Simulation summary

Compound & Symmetry & Functional & Calculated band gap including spin-orbit coupling [eV] \\
\hline
Y3Pd3In2Sn & Amm2 & r²SCAN & 0.00 \\
tetragonal CaMg$_{2}$BiN & P4/mmm & r²SCAN & 0.00 \\